Within rSCAN, PbTi3 [P63/mmc] is found to have a density of states N(E) averaged over approximately E_F ± 0.2 eV of 0.983 states/eV per atom.

Within PBE, a (010) slab of monoclinic AlAs3Ga2In3P3 [#8] (thickness t = 18.3 Å) is found to have an E_vac − E_CBM of 4.00 eV.